Q: What does r2SCAN0 give for C<sub>10</sub>H<sub>12</sub>N<sub>2</sub>O<sub>8</sub>Se<sub>2</sub> (P-1)?
A: The calculated energy gap is 6.20 eV.